Computed values

K2Ge4O9 (P63/m) by r²SCAN => magnetic moment per atom 0.00 μB per atom
BaLu2O4 (Cmcm) by r²SCAN => E_f -3.52 eV per atom
cubic perovskite AgNiF3 by r²SCAN => density ρ 6.08 g/cm3, energy relative to competing phases 17 meV per atom, crystal binding energy relative to isolated atoms 3.84 eV per atom
Tl3BiCl6 (P2_1/c) by r²SCAN => r2SCAN high-frequency relative permittivity 4.13
LaScF6 (Fm-3m) by HSE06 => calculated smallest valence-to-conduction band separation at the same k-point 9.30 eV
NaAl(PO4)F (C2/c) by r²SCAN => E_f -2.94 eV per atom
MnIr3Si (P4/nmm) by PBE => volume per atom 14.3 Å³/atom
Ca2LuF7 (P-1) by r²SCAN => magnetic moment per atom 0.00 μB per atom